Computed values

gas-phase conversion of Ga(CH3O)2(CH3) to Ga(CH3O)3 via protonolysis by CH3OH with release of CH4 by ωB97X-D3(BJ) -> length of the reacting Ga–C bond in the first reactant 1.94 Å, BO_Mayer(Ga–C) of the reacting bond in reactant 1 1.11, net charge on the Ga atom in reactant 1 by Hirshfeld partitioning 0.62 e, H–O bond length (reacting bond, second reactant) 0.96 Å, Mayer bond order of the reacting H-O bond in the second reactant 0.98
gas-phase reaction between Ga(CH3)3 and SiHCl yielding the insertion product Ga(SiHClCH3)(CH3)2 by ωB97X-D3(BJ) -> length of the reacting Ga–C bond in the first reactant 1.97 Å, BO_Mayer(Ga–C) of the reacting bond in reactant 1 1.03, net charge on the Ga atom in reactant 1 by Hirshfeld partitioning 0.52 e